Computed values

Compound & Symmetry & System & Theory & Remark & Result \\
\hline
reaction Mo(acac)* → Mo* + acac* on Mo(321) & - & acac: acetylacetonate & RPBE//rev-vdW-DF2 & this method puts whole depositions too far uphill & energy of reaction with all species adsorbed separately -0.22 eV \\
amorphous SiO₂ surface model (OH coverage = 4.1 nm⁻²) & - & band of the Hf-N stretch of N bonded to two C and Hf (mixed with the skeletal bend at N bonded to two C and Hf; the lower in wavenumber of 2 such; one mode per cell) at the reacting site before the step O-H* + O-Hf(C5H5)(NMe2)2* → (O)2Hf(C5H5)(NMe2)* + HNMe2 (earlier: HfCp(NMe2)3 binds at O-H and loses NMe2 as HNMe2), 1.5 nm² surface cell & PBEsol & not checked against measurements; one small patch, and a learned potential made the glass; rough, from few k-points & infrared intensity per cell, sum of the two in-plane polarizations 84 km/mol \\
am-Al₂O₃ with 7.2 F per nm² of surface & - & reaction AlH* + F* + H2(g) → AlH2* + HF(g) at a top Al atom (originally bonded to 2 O and 2 F), 1.11 nm² supercell & RPBE//r2SCAN+rVV10 & not checked against measurements; a state may be metastable; one patch of a glass that a learned potential made; the surface is metastable, as it has a lower form & ligand-uptake reaction energy 1.79 eV \\
gaseous MnH(CO)⁻ & - & quartet, anion of: carbonylhydridomanganese & ωB97X-D3(BJ) & - & d(Mn–H) 1.688 Å; d(Mn–C) 1.938 Å; carbon–manganese–hydrogen angle 180 degrees \\
non-crystalline In–Ga–Zn oxide with [In]:[Ga]:[Zn] = 5:1:6 & - & In atom (bonded to 6 O; 2.65 Å from the defect) at interstitial H (charge -1; as H on metal; nearest metals Zn at 1.7 Å, Zn at 1.8 Å, In at 2.6 Å, In at 2.9 Å and Ga at 3.0 Å) & r2SCAN & such values missed their lab check, which had only other elements; a learned potential made the glass; usually not the lowest form at this charge & C_Q (e²qQ/h) of ¹¹⁵In 269 MHz; EFG asymmetry parameter η 0.67 \\
Li and V co-doped wurtzite AlN (4.17% and 4.17% of cation sites, respectively) & - & relaxed lattice parameters and positions (zero stress), one Al₄₄Li₂V₂N₄₈ SQS, no configurational averaging & r2SCAN+rVV10 & - & low-frequency dielectric constant for E ⊥ c, clamped cell 8.57; clamped static relative permittivity along the c axis 10.58 \\
gas-phase dissociative ionization e⁻ + HfCl4(py) → HfCl3(py) + Cl⁺ + 2 e⁻ & - & py: pyridine & r2SCAN-D4//ωB97X-D3(BJ) & not checked against measurements & thermochemical threshold at 0 K 17.54 eV \\
titanium(III) nitride & Fm3̄m, No. 225 & Co dissolved, chemical potentials bounded by the elemental phases or spontaneous vacancy formation, competing compounds not considered & optB86b-vdW on r2SCAN geometries & the same calculation in r2SCAN missed its lab check & activation energy for Ti-vacancy-mediated diffusion at equilibrium under Ti-rich conditions, referenced to the most stable site 6.08 eV; equilibrium E_a for N-vacancy-assisted diffusion from the ground-state site, Ti-rich 2.58 eV; equilibrium E_a for Ti-vacancy-assisted diffusion from the ground-state site, N-rich 3.01 eV; activation energy for N-vacancy-mediated diffusion at equilibrium under N-rich conditions, referenced to the most stable site 9.57 eV \\